Computed values

Compound & Case & Method & Remark & Result \\
\hline
interstitial H near the interface of SiO$_{2}$ on Si$_{0.75}$Ge$_{0.25}$(110) strained to Si & 0.6 Å inside the Si$_{0.75}$Ge$_{0.25}$ from interface no. 2, bonded to 2 Si for the +1 charge state, to 1 Si for the -1 charge state & HSE & one site in one model; a metastable level; this method missed its lab check; includes rebonding & vertical level above valence band of Si0.75Ge0.25 (charge +1 to 0) 0.93 eV; relaxation energy after the vertical transition (charge +1 to 0) 0.33 eV; vertical level above valence band of Si0.75Ge0.25 (charge 0 to +1) -0.23 eV; relaxation energy after the vertical transition (charge 0 to +1) 0.83 eV; mass-weighted displacement ΔQ between the charge states (+1/0) 4.3 amu^½ Å \\
Si vacancy near the interface of coherently strained Si$_{0.75}$Ge$_{0.25}$ on a Si(001) substrate & 3.4 Å inside the Si$_{0.75}$Ge$_{0.25}$ layer from interface no. 1, 4-fold Si coordination & HSE & one site in one model; a metastable level; a nearby site is lower; a lower state of another sort isn't counted; this method missed its lab check; includes rebonding & vertical level above valence band of Si0.75Ge0.25 (charge -1 to -2) 0.98 eV; relaxation energy after the vertical transition (charge -1 to -2) 0.82 eV; vertical level above valence band of Si0.75Ge0.25 (charge -2 to -1) 0.49 eV; mass-weighted displacement ΔQ between the charge states (-1/-2) 10.0 amu^½ Å \\